First-principles data

MACE-MPA-0 (machine-learned potential) predicts that YAlO2S [P4mm, No. 99] has a second-order elastic constant C44 of 49.48 GPa, a Voigt-Reuss-Hill Poisson ratio ν_VRH of 0.261, a polycrystalline P-wave velocity of 7.364 km/s, a v_t (polycrystal) of 4.186 km/s and a Debye temperature from elastic constants of 565.0 K.